Calculated properties

Q: What does optB88-vdW//rev-vdW-DF2 give for the Co(CO)3(NO) adsorbate on the Si termination of CoSi2(111) with an existing CH3 adlayer (5.4 CH3 nm⁻²) (supercell area of 1.12 nm²) (remark: the same calculation in rev-vdW-DF2 missed its lab check on clean surfaces; the surface itself rearranges; it binds differently on the clean surface)?
A: The adsorption energy penalty vs. the clean surface (positive = weaker binding) is -0.62 eV.

Q: What does HSE give for a substitutional lanthanum impurity at the hafnium site neighboring a hydrogen interstitial in HfO2 (space group Pca21) (charge -1, spin 1/2, about C1 symmetry, nucleus: La with 8 O at 2.26 to 3.02 Å and 1 H at 2.34 Å, part of the defect, 2.34 Å from the atom with the most spin) (remark: this charge is never the stable one; the electron may be partly the host's own; the isotropic part lacks core polarization)?
A: The smallest-magnitude principal value of the HFC tensor A(¹³⁹La) is -0.45 MHz, the principal ¹³⁹La hyperfine coupling of second-largest magnitude is -12.5 MHz and the principal ¹³⁹La hyperfine coupling of largest magnitude is -13.1 MHz.

Q: What does transition-state theory on r2SCAN+rVV10 give for the etch step *Ga + *NH + HCl(g) + H2O(g) → *Ga-Cl + *NH-H + H2O(g) (HCl splitting its H-Cl bond over Ga and NH, with H2O as the proton's relay) on (10-10) face of GaN with one F adsorbed on each topmost Ga site and one H on each topmost N site (cell area 0.99 nm²) (remark: not checked against measurements; a barrierless path may exist; the products lie above the transition state)?
A: The log10(k/s⁻¹) for barrier crossing from the adsorbed state at 25 °C is -17.8, the log10(k/s⁻¹) for barrier crossing from the adsorbed state at 250 °C is -5.9 and the log10(k/s⁻¹) for barrier crossing from the adsorbed state at 600 °C is 0.4.

Task: estimate the transition-state theory with Eckart tunneling on PW6B95-D3(BJ)//ωB97X-D3(BJ) result for the gas-phase reaction Ti(CH3O)F3 + CH3OH → Ti(CH3O)2F2 + HF (remark: the same calculation in ωB97M-V missed its lab check on rates).
Answer: common logarithm of the high-pressure limiting rate coefficient in cm³ molecule⁻¹ s⁻¹ at 100 °C -17.8, common logarithm of the high-pressure limiting rate coefficient in cm³ molecule⁻¹ s⁻¹ at 200 °C -17.1, common logarithm of the high-pressure limiting rate coefficient in cm³ molecule⁻¹ s⁻¹ at 300 °C -16.5 and common logarithm of the high-pressure limiting rate coefficient in cm³ molecule⁻¹ s⁻¹ at 400 °C -16.1

Q: What does r²SCAN give for a germanium substitutional neighboring a platinum substitutional in Si (spin magnetic moments of 0 and 1 μB in charge states 0 and -1, respectively) (remark: the spin is unsure; the pair isn't bound at some charges; the carrier changes its orbital on the way; such barriers missed their lab check, and real ones can be far lower)?
A: The classical electron capture barrier at charge 0 from the configuration coordinate diagram is 0.01 eV and the Marcus barrier height for electron trapping at the defect with charge 0 is 0.01 eV.

Q: What does GGA-PBEsol give for the band of the antisymmetric deformation of CH3 bonded to C (one mode per cell) at the reacting site before the step Et* + H* → C2H6 (earlier: C2H6 dissociates at a bond to H) on bare Mo(110) surface (1.1 nm² surface cell) (remark: such values missed their lab check in r2SCAN+rVV10)?
A: The harmonic vibrational wavenumber ν̃ is 1255 cm-1.

Task: estimate the RPBE//rev-vdW-DF2 result for the elementary step CHOH* → CH* + OH* over Al/Cu-terminated η2-CuAl(001) with lattice axes ordered b < c < a.
Answer: Ea from the adsorbed reactant 0.26 eV

Task: estimate the r2SCAN ΔSCF on HSE06 geometries result for an O atom (bonded to 1 H at 1.00 Å, 1 Zn at 2.00 Å and 2 In at 2.12 to 2.49 Å; bonded to the added H; 6.6 Å into the amorphous In3GaZn2O8 from the other interface) at W on In's site with added H (charge +3; spin moment 1 μB; 7.0 Å into the amorphous In3GaZn2O8 from the interface) in a stack of amorphous Al2O3 film on amorphous In3GaZn2O8 (remark: atoms' shifts narrowly missed their lab check; one small model of the interface; the mean of any spin-split line; includes a wider rearrangement of the stack).
Answer: core-level shift (CLS) of O 1s from its mean binding energy inside the pristine (defect-free) amorphous In3GaZn2O8 2.20 eV